Q: What does r²SCAN + transition-state theory with a kT/h prefactor give for a Si dangling bond (backed by three Si) near the interface of SiO2 on Si(001) (model 3) (0.8 Å into the Si from interface 2, total charge -1, reaction: Si-H + H in a bond of the channel → bare Si + H2) (remark: one path at one site in one model; the bonds that change differ from those named; the reactants have a lower arrangement; the same calculation in HSE06 missed its lab check)?
A: The base-10 logarithm of the zero-point-corrected forward rate in s⁻¹ at 125 °C is 4.3 and the base-10 logarithm of the zero-point-corrected forward rate in s⁻¹ at 400 °C is 8.1.

Q: What does r²SCAN + transition-state theory with a kT/h prefactor give for an As dangling bond (backed by two Ga and one As) near the interface of Al2O3 on As-terminated GaAs(001) (1.2 Å into the GaAs from interface 1, the upper As-terminated (001) face of GaAs against Al2O3, total charge 0, reaction: As• + H2 → As-H + H) (remark: one path at one site in one model; a route with other bond changes is lower; the released atom ends up bonded, not free; not checked against measurements)?
A: The base-10 logarithm of the zero-point-corrected forward rate in s⁻¹ at 125 °C is 4.9, the base-10 logarithm of the zero-point-corrected forward rate in s⁻¹ at 400 °C is 8.4, the decadic logarithm of the ZPVE-corrected rate constant of the reverse reaction in s⁻¹ at 125 °C is 7.6 and the decadic logarithm of the ZPVE-corrected rate constant of the reverse reaction in s⁻¹ at 400 °C is 10.0.

Q: What does HISS + transition-state theory with a kT/h prefactor give for a regular O atom near the interface of amorphous SiO2 on amorphous InGaZnO4 (model 2) (3.4 Å into the amorphous InGaZnO4 from interface 2, total charge +1, reaction: O-H → H on another O, sought towards the channel's middle) (remark: one path at one site in one model; an end point may not be fully relaxed; not checked against measurements)?
A: The base-10 logarithm of the zero-point-corrected forward rate in s⁻¹ at 125 °C is 7.8 and the base-10 logarithm of the zero-point-corrected forward rate in s⁻¹ at 400 °C is 10.1.

Task: estimate the HISS + transition-state theory with a kT/h prefactor result for an N dangling bond (backed by two Si and one Al) near the interface of Si3N4 on the polar faces of Al0.25Ga0.75N (1.2 Å into the amorphous Si3N4 from interface 1, the metal face, (0001), of Al0.25Ga0.75N against Si3N4, total charge +1, reaction: N-H + H on an anion → bare N + H2) (remark: one path at one site in one model; an end point may not be fully relaxed; more than one step, with one saddle converged; a lower spin state wasn't relaxed; not checked against measurements).
Answer: base-10 logarithm of the zero-point-corrected forward rate in s⁻¹ at 125 °C -54.5 and base-10 logarithm of the zero-point-corrected forward rate in s⁻¹ at 400 °C -26.7

Q: What does LC-ωPBE + transition-state theory with a kT/h prefactor give for a near-interface Si dangling bond (two Si neighbors and one O neighbor) in the HfO2/nitrided SiO2 gate stack on Si(001) (0.4 Å into the Si from interface 4, the lower (001) face of Si against SiO2, total charge 0, reaction: Si• + H2 → Si-H + H) (remark: one path at one site in one model; the released atom ends up bonded, not free; more than one step, with one saddle converged; the same calculation in HSE06 missed its lab check)?
A: The base-10 logarithm of the zero-point-corrected forward rate in s⁻¹ at 125 °C is 2.6 and the base-10 logarithm of the zero-point-corrected forward rate in s⁻¹ at 400 °C is 7.1.

Q: What does HSE06 + transition-state theory with a kT/h prefactor give for near-interface oxygen vacancy in a-HfO2/a-In3GaZn2O8 (6.3 Å into the amorphous In3GaZn2O8 from interface 2, total charge +1, reaction: H in the O vacancy → the vacancy + H on a nearby anion) (remark: one path at one site in one model; may include a change elsewhere in the stack; not checked against measurements)?
A: The base-10 logarithm of the zero-point-corrected forward rate in s⁻¹ at 125 °C is -4.3 and the base-10 logarithm of the zero-point-corrected forward rate in s⁻¹ at 400 °C is 3.0.

Q: What does HISS + transition-state theory with a kT/h prefactor give for a dangling bond on a Ga atom back-bonded to two As and one O, near the interface between Al2O3 and In0.5Ga0.5As(001) terminated by cations (0.5 Å into the In0.5Ga0.5As from interface 1, the upper cation-terminated (001) face of In0.5Ga0.5As against Al2O3, total charge 0, reaction: Ga-H → bare Ga + H in a nearby bond) (remark: one path at one site in one model; the bonds that change differ from those named; not checked against measurements)?
A: The base-10 logarithm of the zero-point-corrected forward rate in s⁻¹ at 125 °C is -11.3 and the base-10 logarithm of the zero-point-corrected forward rate in s⁻¹ at 400 °C is -1.2.

Task: estimate the HISS + transition-state theory with a kT/h prefactor result for a C dangling bond (backed by three Si) near the interface of SiO2 on the polar faces of 4H-SiC (0.8 Å into the 4H-SiC from interface 2, the C face, (000-1), of 4H-SiC against SiO2, total charge 0, reaction: C• + NH3 → C-NH2 + H) (remark: one path at one site in one model; not checked against measurements).
Answer: base-10 logarithm of the zero-point-corrected forward rate in s⁻¹ at 125 °C -30.3, base-10 logarithm of the zero-point-corrected forward rate in s⁻¹ at 400 °C -12.4, decadic logarithm of the ZPVE-corrected rate constant of the reverse reaction in s⁻¹ at 125 °C -3.7 and decadic logarithm of the ZPVE-corrected rate constant of the reverse reaction in s⁻¹ at 400 °C 3.3

Task: estimate the r²SCAN+rVV10 + transition-state theory with a kT/h prefactor result for silicon dangling bond with two Si neighbors and one O neighbor, near the interface between Si(001) and HfO2 (0.4 Å into the Si from interface 1, the upper (001) face of Si against HfO2, total charge 0, reaction: Si• + H2O → Si-OH + H) (remark: one path at one site in one model; the released atom ends up bonded, not free; not checked against measurements).
Answer: base-10 logarithm of the zero-point-corrected forward rate in s⁻¹ at 125 °C -1.9, base-10 logarithm of the zero-point-corrected forward rate in s⁻¹ at 400 °C 4.4, decadic logarithm of the ZPVE-corrected rate constant of the reverse reaction in s⁻¹ at 125 °C -7.1 and decadic logarithm of the ZPVE-corrected rate constant of the reverse reaction in s⁻¹ at 400 °C 1.3

Q: What does HISS + transition-state theory with a kT/h prefactor give for an O vacancy near the interface of amorphous Al2O3 on β-Ga2O3(-201) (1.1 Å into the amorphous Al2O3 from interface 1, total charge 0, reaction: the O vacancy + H2 → 2 H on its cations) (remark: one path at one site in one model; not checked against measurements)?
A: The base-10 logarithm of the zero-point-corrected forward rate in s⁻¹ at 125 °C is 8.2, the base-10 logarithm of the zero-point-corrected forward rate in s⁻¹ at 400 °C is 10.4, the decadic logarithm of the ZPVE-corrected rate constant of the reverse reaction in s⁻¹ at 125 °C is -22.2 and the decadic logarithm of the ZPVE-corrected rate constant of the reverse reaction in s⁻¹ at 400 °C is -7.6.

Q: What does RPBE + transition-state theory with a kT/h prefactor give for a threefold-coordinated In atom (two P neighbors, one O neighbor, one dangling bond) near the Al2O3/In-terminated InP(001) interface (0.5 Å into the InP from interface 1, the upper cation-terminated (001) face of InP against Al2O3, total charge 0, reaction: In• + H2 → In-H + H) (remark: one path at one site in one model; the released atom ends up bonded, not free; not checked against measurements)?
A: The base-10 logarithm of the zero-point-corrected forward rate in s⁻¹ at 125 °C is -2.3 and the base-10 logarithm of the zero-point-corrected forward rate in s⁻¹ at 400 °C is 4.2.

Task: estimate the HISS + transition-state theory with a kT/h prefactor result for O vacancy close to the Ge(001)/GeO2 interface (5.1 Å into the amorphous GeO2 from interface 2, total charge 0, reaction: Ge-Ge + H2 → Ge-H + H-Ge) (remark: one path at one site in one model; may include a change elsewhere in the stack; not checked against measurements).
Answer: base-10 logarithm of the zero-point-corrected forward rate in s⁻¹ at 125 °C -8.2, base-10 logarithm of the zero-point-corrected forward rate in s⁻¹ at 400 °C 0.6, decadic logarithm of the ZPVE-corrected rate constant of the reverse reaction in s⁻¹ at 125 °C -23.3 and decadic logarithm of the ZPVE-corrected rate constant of the reverse reaction in s⁻¹ at 400 °C -8.3

Q: What does HISS + transition-state theory with a kT/h prefactor give for intact Al–O bond near the amorphous Al2O3/amorphous InGaZn4O7 interface (1.3 Å into the amorphous Al2O3 from interface 2, total charge 0, reaction: Al-O + H2 → Al-H + H-O) (remark: one path at one site in one model; more than one step, with one saddle converged; not checked against measurements)?
A: The base-10 logarithm of the zero-point-corrected forward rate in s⁻¹ at 125 °C is -19.7, the base-10 logarithm of the zero-point-corrected forward rate in s⁻¹ at 400 °C is -6.1, the decadic logarithm of the ZPVE-corrected rate constant of the reverse reaction in s⁻¹ at 125 °C is 7.6 and the decadic logarithm of the ZPVE-corrected rate constant of the reverse reaction in s⁻¹ at 400 °C is 10.0.

Q: What does HISS + transition-state theory with a kT/h prefactor give for an O dangling bond backed by one Hf near the amorphous HfO2/monolayer WS2 interface (1.4 Å into the amorphous HfO2 from interface 1, total charge 0, reaction: O-H + H′2 → O-H′ + HH′) (remark: one path at one site in one model; not checked against measurements)?
A: The base-10 logarithm of the zero-point-corrected forward rate in s⁻¹ at 125 °C is -10.5, the base-10 logarithm of the zero-point-corrected forward rate in s⁻¹ at 400 °C is -0.7, the decadic logarithm of the ZPVE-corrected rate constant of the reverse reaction in s⁻¹ at 125 °C is -9.7 and the decadic logarithm of the ZPVE-corrected rate constant of the reverse reaction in s⁻¹ at 400 °C is -0.2.

Task: estimate the HSE06 + transition-state theory with a kT/h prefactor result for an O dangling bond (backed by one Si) near the interface of SiO2 on Si0.75Ge0.25(001) strained to Si (5.3 Å into the amorphous SiO2 from interface 1, total charge 0, reaction: O-H → bare O + H on a nearby anion) (remark: one path at one site in one model; not checked against measurements).
Answer: base-10 logarithm of the zero-point-corrected forward rate in s⁻¹ at 125 °C -22.9, base-10 logarithm of the zero-point-corrected forward rate in s⁻¹ at 400 °C -8.1, decadic logarithm of the ZPVE-corrected rate constant of the reverse reaction in s⁻¹ at 125 °C 8.5 and decadic logarithm of the ZPVE-corrected rate constant of the reverse reaction in s⁻¹ at 400 °C 10.5

Q: What does HSE06 + transition-state theory with a kT/h prefactor give for an O vacancy near the interface of amorphous Al2O3 on amorphous InGa3Zn2O8 (1.9 Å into the amorphous Al2O3 from interface 2, total charge +1, reaction: H in the O vacancy → the vacancy + H on a nearby anion) (remark: one path at one site in one model; more than one step, with one saddle converged; not checked against measurements)?
A: The base-10 logarithm of the zero-point-corrected forward rate in s⁻¹ at 125 °C is -19.6, the base-10 logarithm of the zero-point-corrected forward rate in s⁻¹ at 400 °C is -6.1, the decadic logarithm of the ZPVE-corrected rate constant of the reverse reaction in s⁻¹ at 125 °C is 4.7 and the decadic logarithm of the ZPVE-corrected rate constant of the reverse reaction in s⁻¹ at 400 °C is 8.3.

Task: estimate the r²SCAN + transition-state theory with a kT/h prefactor result for a Ge dangling bond backed by two Si and one Ge near the interface of SiO2 on relaxed Si0.5Ge0.5(001) (0.5 Å into the Si0.5Ge0.5 from interface 2, total charge 0, reaction: Ge• + H2 → Ge-H + H) (remark: one path at one site in one model; the released atom ends up bonded, not free; more than one step, with one saddle converged; the same calculation in HSE06 missed its lab check).
Answer: base-10 logarithm of the zero-point-corrected forward rate in s⁻¹ at 125 °C -4.8 and base-10 logarithm of the zero-point-corrected forward rate in s⁻¹ at 400 °C 2.7

Task: estimate the RPBE + transition-state theory with a kT/h prefactor result for intact Zn–O bond near the amorphous HfO2/amorphous InGaZnO4 interface (0.4 Å into the amorphous HfO2 from interface 1, total charge 0, reaction: Zn-O + H2O → Zn-OH + H-O) (remark: one path at one site in one model; not checked against measurements).
Answer: base-10 logarithm of the zero-point-corrected forward rate in s⁻¹ at 125 °C 0.1, base-10 logarithm of the zero-point-corrected forward rate in s⁻¹ at 400 °C 5.6, decadic logarithm of the ZPVE-corrected rate constant of the reverse reaction in s⁻¹ at 125 °C -0.6 and decadic logarithm of the ZPVE-corrected rate constant of the reverse reaction in s⁻¹ at 400 °C 5.2

Q: What does HSE06 + transition-state theory with a kT/h prefactor give for a single oxygen vacancy near the interface between (100)-oriented orthorhombic Hf0.5Zr0.5O2 and the amorphous SiO2 beneath it (1.8 Å into the amorphous SiO2 from interface 1, total charge 0, reaction: Si-Si + H2 → Si-H + H-Si) (remark: one path at one site in one model; may include a change elsewhere in the stack; not checked against measurements)?
A: The base-10 logarithm of the zero-point-corrected forward rate in s⁻¹ at 125 °C is -17.1 and the base-10 logarithm of the zero-point-corrected forward rate in s⁻¹ at 400 °C is -4.6.

Task: estimate the RPBE + transition-state theory with a kT/h prefactor result for a near-interface N dangling bond with two Si back bonds for Si3N4 on polar-oriented GaN (3.3 Å into the amorphous Si3N4 from interface 2, the N face, (000-1), of GaN against Si3N4, total charge 0, reaction: N-H → bare N + H on a nearby anion) (remark: one path at one site in one model; the reactants have a lower arrangement; not checked against measurements).
Answer: base-10 logarithm of the zero-point-corrected forward rate in s⁻¹ at 125 °C -6.1 and base-10 logarithm of the zero-point-corrected forward rate in s⁻¹ at 400 °C 1.9

Q: What does HSE06 + transition-state theory with a kT/h prefactor give for near-interface oxygen vacancy in a-Al2O3/a-SiO2 (0.5 Å into the amorphous SiO2 from interface 1, total charge +1, reaction: H in the O vacancy → the vacancy + H on a nearby anion) (remark: one path at one site in one model; more than one step, with one saddle converged; not checked against measurements)?
A: The base-10 logarithm of the zero-point-corrected forward rate in s⁻¹ at 125 °C is -9.2 and the base-10 logarithm of the zero-point-corrected forward rate in s⁻¹ at 400 °C is 0.1.

Q: What does r²SCAN + transition-state theory with a kT/h prefactor give for near-interface oxygen vacancy in a-ZrO2/a-SiO2 (0.3 Å into the amorphous ZrO2 from interface 1, total charge +2, reaction: H in the O vacancy + H on a nearby anion → the vacancy + H2) (remark: one path at one site in one model; the reactants have a lower arrangement; not checked against measurements)?
A: The base-10 logarithm of the zero-point-corrected forward rate in s⁻¹ at 125 °C is -6.6 and the base-10 logarithm of the zero-point-corrected forward rate in s⁻¹ at 400 °C is 1.6.

Task: estimate the r²SCAN + transition-state theory with a kT/h prefactor result for a Si dangling bond backed by two Si and one Ge near the interface of the HfO2/SiO2 stack on Si0.75Ge0.25(001) strained to Si (0.4 Å into the Si0.75Ge0.25 from interface 1, the upper (001) face of Si0.75Ge0.25 against SiO2, total charge 0, reaction: Si• + H2O → Si-OH + H) (remark: one path at one site in one model; the released atom ends up bonded, not free; an end point may not be fully relaxed; the start differs between HSE06 and r2SCAN; not checked against measurements).
Answer: base-10 logarithm of the zero-point-corrected forward rate in s⁻¹ at 125 °C 4.4 and base-10 logarithm of the zero-point-corrected forward rate in s⁻¹ at 400 °C 8.1

Q: What does r²SCAN + transition-state theory with a kT/h prefactor give for germanium dangling bond with two Ge neighbors and one O neighbor, near the interface between Ge(001) and SiO2 (0.6 Å into the Ge from interface 1, total charge 0, reaction: Ge-H → bare Ge + H in a nearby bond) (remark: one path at one site in one model; not checked against measurements)?
A: The base-10 logarithm of the zero-point-corrected forward rate in s⁻¹ at 125 °C is -9.5, the base-10 logarithm of the zero-point-corrected forward rate in s⁻¹ at 400 °C is -0.1, the decadic logarithm of the ZPVE-corrected rate constant of the reverse reaction in s⁻¹ at 125 °C is 5.9 and the decadic logarithm of the ZPVE-corrected rate constant of the reverse reaction in s⁻¹ at 400 °C is 9.0.

Task: estimate the HSE06 + transition-state theory with a kT/h prefactor result for a gallium dangling bond back-bonded to three nitrogen atoms near the interface of SiO2 on polar GaN faces (0.7 Å into the GaN from interface 1, the Ga face, (0001), of GaN against SiO2, total charge +1, reaction: Ga-H + H on an anion → bare Ga + H2) (remark: one path at one site in one model; not checked against measurements).
Answer: base-10 logarithm of the zero-point-corrected forward rate in s⁻¹ at 125 °C 8.8 and base-10 logarithm of the zero-point-corrected forward rate in s⁻¹ at 400 °C 10.7

Task: estimate the LC-ωPBE + transition-state theory with a kT/h prefactor result for a near-interface As-Ga3 dangling bond for HfO2 on GaAs(110) (1.2 Å into the GaAs from interface 2, the lower (110) face of GaAs against HfO2, total charge 0, reaction: As• + H2 → As-H + H) (remark: one path at one site in one model; the dangling bond's spin starts on another atom; the released atom ends up bonded, not free; not checked against measurements).
Answer: base-10 logarithm of the zero-point-corrected forward rate in s⁻¹ at 125 °C 0.3, base-10 logarithm of the zero-point-corrected forward rate in s⁻¹ at 400 °C 5.7, decadic logarithm of the ZPVE-corrected rate constant of the reverse reaction in s⁻¹ at 125 °C -2.6 and decadic logarithm of the ZPVE-corrected rate constant of the reverse reaction in s⁻¹ at 400 °C 3.9

Q: What does r²SCAN+rVV10 + transition-state theory with a kT/h prefactor give for intact Ga–O bond near the amorphous Al2O3/amorphous InGaZnO4 interface (2.3 Å into the amorphous InGaZnO4 from interface 1, total charge 0, reaction: among the atoms of Ga-O + H2, a step that breaks Ga-O, In-O, In-O, In-O, Zn-O, Zn-O, Zn-O, O-Al and H-H and forms In-O, In-O, Zn-O, Zn-H, Zn-O, O-H and O-Al) (remark: one path at one site in one model; a more direct path may be much lower; may include a change elsewhere in the stack; not checked against measurements)?
A: The base-10 logarithm of the zero-point-corrected forward rate in s⁻¹ at 125 °C is 1.0, the base-10 logarithm of the zero-point-corrected forward rate in s⁻¹ at 400 °C is 6.1, the decadic logarithm of the ZPVE-corrected rate constant of the reverse reaction in s⁻¹ at 125 °C is 10.5 and the decadic logarithm of the ZPVE-corrected rate constant of the reverse reaction in s⁻¹ at 400 °C is 11.7.

Q: What does HSE06 + transition-state theory with a kT/h prefactor give for an O vacancy near the interface of Al2SiO5 on GaN(0001) (0.8 Å into the amorphous Al2SiO5 from interface 1, the Ga face, (0001), of GaN against Al2SiO5, total charge +1, reaction: H in the O vacancy → the vacancy + H on a nearby anion) (remark: one path at one site in one model; not checked against measurements)?
A: The base-10 logarithm of the zero-point-corrected forward rate in s⁻¹ at 125 °C is -18.9 and the base-10 logarithm of the zero-point-corrected forward rate in s⁻¹ at 400 °C is -5.7.

Q: What does HSE06 + transition-state theory with a kT/h prefactor give for a dangling bond of Si3≡Si• type near the Si(001)/Si2N2O interface (1.0 Å into the Si from interface 2, total charge 0, reaction: Si-H → bare Si + H in a nearby bond) (remark: one path at one site in one model; this method missed its lab check)?
A: The base-10 logarithm of the zero-point-corrected forward rate in s⁻¹ at 125 °C is -17.0, the base-10 logarithm of the zero-point-corrected forward rate in s⁻¹ at 400 °C is -4.5, the decadic logarithm of the ZPVE-corrected rate constant of the reverse reaction in s⁻¹ at 125 °C is 6.5 and the decadic logarithm of the ZPVE-corrected rate constant of the reverse reaction in s⁻¹ at 400 °C is 9.4.

Q: What does RPBE + transition-state theory with a kT/h prefactor give for intact Zn–O bond near the amorphous HfO2/amorphous InGa3Zn2O8 interface (0.3 Å into the amorphous HfO2 from interface 1, total charge 0, reaction: Zn-O + H2O → Zn-OH + H-O) (remark: one path at one site in one model; not checked against measurements)?
A: The base-10 logarithm of the zero-point-corrected forward rate in s⁻¹ at 125 °C is -0.2, the base-10 logarithm of the zero-point-corrected forward rate in s⁻¹ at 400 °C is 5.4, the decadic logarithm of the ZPVE-corrected rate constant of the reverse reaction in s⁻¹ at 125 °C is 2.0 and the decadic logarithm of the ZPVE-corrected rate constant of the reverse reaction in s⁻¹ at 400 °C is 6.7.

Task: estimate the HISS + transition-state theory with a kT/h prefactor result for O vacancy close to the Si(001)/Si4O5N2 interface (0.3 Å into the amorphous Si4O5N2 from interface 1, total charge +1, reaction: Si-H-Si → Si-Si + H on a nearby anion) (remark: one path at one site in one model; an end point may not be fully relaxed; more than one step, with one saddle converged; the path dips below its start; not checked against measurements).
Answer: base-10 logarithm of the zero-point-corrected forward rate in s⁻¹ at 125 °C -10.2 and base-10 logarithm of the zero-point-corrected forward rate in s⁻¹ at 400 °C -0.6